First-principles data

| formula | system | method | remark | result |
|---|---|---|---|---|
| NH3-assisted hydrolysis of the Si-Cl bond of Si(SiH3)3-Cl (cluster model of halogen-etched Si) in water | 3 added explicit waters, c(etchant) = 1 mol/L, along the associative path | LC-ωPBE-D3(BJ)/SMD//B3LYP-D4 | this method missed its lab check; in ωB97M-V/SMD it lies below a neighboring minimum, so is no barrier from that side | Gibbs free energy ΔG at 25 °C of the second transition state, involving cleavage of the Si–Cl bond and 2 hydrogen transfers, referenced to infinitely separated reactants 15.6 kJ mol⁻¹ |
| cleavage of the Mo–O bond by aqueous Cl⁻ in the MoO2(OH)-OMoO2OH cluster model of MoO3 | 3 additional explicit water molecules, 1 M etchant, pathway in which the metal first binds the incoming group | r²SCAN-D4/SMD//B3LYP-D4 | this method missed its lab check; the vibrations don't confirm a saddle; includes the metal's uptake of water; the metal may hold too few waters; forms with a further bridge, which can be much lower, were left out | ΔG_TS2 relative to the free reactants (Mo-O breaking, T = 25 °C) -1.6 kJ mol⁻¹ |